Simulation summary

At the PET-OMat-S (machine-learned potential) level, Sn-site In in BaAg$_2$SnSe$_3$Te (space group P1) (1 in every 4 substituted) shows a substitution energy of -0.2 eV.
At the r²SCAN level, Si-site Ga (site 2 of 2) in Co$_6$Hf$_2$ZrSi$_6$ (space group Fmmm) (1 in every 18 substituted) shows a substitution energy of 1.2 eV.
At the r²SCAN+rVV10 level, Pt-site Co in Ir$_2$Pt (space group Cmcm) (1 in every 12 substituted) (remark: doubtful: it includes the strain energy of another functional's geometry) shows a substitution energy of -0.3 eV.
According to PET-OMat-S (machine-learned potential), Se-site As in MgSe (space group P4$_2$/mnm) (1 in every 16 substituted) has a substitution energy of 2.3 eV.
At the SevenNet-l3i5 (machine-learned potential) level, Pd-site Cd in ScPd$_2$Cu (space group P4/mmm) (1 in every 16 substituted) shows a substitution energy of 1.5 eV.
At the HSE06 level, B-site Br (6-fold site) in Ru$_2$B$_3$ (space group P6$_3$/mmc) (1 in every 24 substituted) shows a substitution energy of 7.8 eV.
At the HSE06 level, In-site Sn (12-fold site) in ScPdIn$_2$ (space group C2/m) (1 in every 16 substituted) shows a substitution energy of 0.0 eV.
At the HSE06 level, As-site Te in ZnIn$_2$SnAs$_4$ (space group I-42m) (1 in every 16 substituted) (remark: doubtful) shows a substitution energy of 0.7 eV.
At the r²SCAN level, Sb substituting for Se (site 1 of 3) in Ag3PSe4 (space group Pmn21) (1 in 16) shows a substitution energy of 1.2 eV.
According to r²SCAN+rVV10, Co-site Ni in CaRuCoSi$_2$ (space group I-4m2) (1 in every 5 substituted) has a substitution energy of -0.5 eV.
At the HSE06 level, Al-site Ag in Ti$_3$Al (space group P6$_3$/mmc) (1 in every 6 substituted) (remark: doubtful: it includes the strain energy of another functional's geometry) shows a substitution energy of 2.0 eV.
At the LDA level, Sb substituting for Pb (5-fold site) in Cs3NaPb4 (space group P21/m) (1 in 16) (remark: doubtful: it includes the strain energy of another functional's geometry) shows a substitution energy of -0.2 eV.
According to PET-OMat-S (machine-learned potential), Rh-site Zn in WRh$_3$ (space group P6$_3$/mmc) (1 in every 18 substituted) has a substitution energy of 0.6 eV.
According to WC, Ge-site In (site 1 of 3) in Ti$_5$Pt$_3$Ni$_2$Ge$_5$ (space group C2) (1 in every 10 substituted) (remark: doubtful: it includes the strain energy of another functional's geometry) has a substitution energy of 1.5 eV.
At the PET-OMat-S (machine-learned potential) level, Si-site Al in WMn$_2$Si (space group P4/mmm) (1 in every 8 substituted) shows a substitution energy of 0.1 eV.
According to HSE06, C-site Si (site 2 of 2) in W$_4$C$_3$ (space group I4/mmm) (1 in every 15 substituted) has a substitution energy of 3.5 eV.